{"formula": "TaSnSe2", "sg": "P6_3/mmc", "case": "neutral tantalum-site vacancy, 32-atom cell, μi = μi(pure element)", "xc": "MACE-MPA-0 (machine-learned potential)", "ΔEf [eV]": 2.80}
{"formula": "Si5C2Sn3", "sg": "Cm", "case": "neutral Sn-on-Si antisite (next to 3 Si and 1 Sn), 30-atom cell, from the pure elements", "xc": "r2SCAN", "ΔEf [eV]": 0.45}
{"formula": "Pt4AgZn5", "sg": "P4/mmm", "case": "neutral zinc-site vacancy (site 2 of 3), 40-atom cell, μi = μi(pure element)", "xc": "PBEsol", "ΔEf [eV]": 1.13}
{"formula": "ordered Sn0.2Si0.8", "sg": "I-4m2", "case": "neutral tin-site vacancy, 30-atom supercell, Sn-rich conditions", "xc": "LAK", "remark": "doubtful: it includes the strain energy of another functional's geometry", "ΔEf [eV]": 2.52}
{"formula": "PdAg3", "sg": "Pmmn", "case": "neutral silver-site vacancy (site 1 of 2), 32-atom supercell, Pd-rich conditions", "xc": "HSE06", "remark": "doubtful: it includes the strain energy of another functional's geometry", "ΔEf [eV]": 0.89}
{"formula": "PtAgF6", "sg": "R-3", "case": "neutral silver-on-platinum antisite defect, 32-atom cell, μi = μi(pure element)", "xc": "optB88-vdW", "remark": "doubtful: it includes the strain energy of another functional's geometry", "ΔEf [eV]": 1.95}
{"formula": "TeSe2", "case": "neutral tellurium-site vacancy in a sheet, 36-atom supercell, Se-rich conditions", "xc": "PBEsol", "remark": "doubtful", "ΔEf [eV]": 3.30}
{"formula": "Ti6N", "sg": "P-31m", "case": "neutral titanium self-interstitial, 28-atom supercell, N-rich conditions", "xc": "LDA", "remark": "doubtful: it includes the strain energy of another functional's geometry", "ΔEf [eV]": 2.31}
{"formula": "CaGa2As2O7", "sg": "R32", "case": "neutral oxygen self-interstitial, 36-atom cell, μi = μi(pure element)", "xc": "SevenNet-0+D3(BJ) (machine-learned potential)", "ΔEf [eV]": -1.21}
{"formula": "ordered Zn2Sn0.5Ge0.5O4", "sg": "C2/m", "case": "neutral tin-on-zinc antisite defect (6-fold site), 28-atom cell, μi = μi(pure element)", "xc": "MACE-MPA-0 (machine-learned potential)", "ΔEf [eV]": 1.97}
{"formula": "La6SnP2Se3", "sg": "P-1", "case": "neutral selenium self-interstitial, 36-atom cell, μi = μi(pure element)", "xc": "r2SCAN", "ΔEf [eV]": -0.03}
{"formula": "Pt4GaSi", "sg": "P4/mmm", "case": "neutral Si-on-Pt antisite, 24-atom cell, from the pure elements", "xc": "r2SCAN+SOC", "remark": "doubtful: it includes the strain energy of another functional's geometry", "ΔEf [eV]": 2.29}